Crystal & Symmetry & Functional & Maximum polar LO phonon wavenumber [cm-1] \\
\hline
C6H12Cl2GeSe2 & Cmc21, orthorhombic & r2SCAN and r2SCAN+rVV10 & 3107 \\
chalcopyrite magnesium silicon phosphide & I-42d, tetragonal & r2SCAN & 521 \\
C2LaNaO6 & Pmc21, orthorhombic & r2SCAN & 1560 \\
Ca2La2MgO12Ti3 & P1, triclinic & r2SCAN & 774 \\
SrB2Se6 & Cmc21 & r2SCAN and r2SCAN+rVV10 & 670 \\
CaGeS2 & Pmc21 & r2SCAN & 370 \\
B2K3O6Y & Pnnm, orthorhombic & r2SCAN & 1338 \\
mercury(II) hydroxide fluoride (Hg(OH)F) & P212121, orthorhombic & r2SCAN & 2970 \\
Se2Sr & I4/mcm, tetragonal & r2SCAN and r2SCAN+rVV10 & 183 \\
nowackiite (As4Cu6S12Zn3) & - & r2SCAN & 382 \\
2H-CuO2Y & P63/mmc, hexagonal & r2SCAN & 726 \\
Ag2In2Se3Te & C2, monoclinic & r2SCAN and r2SCAN+rVV10 & 224 \\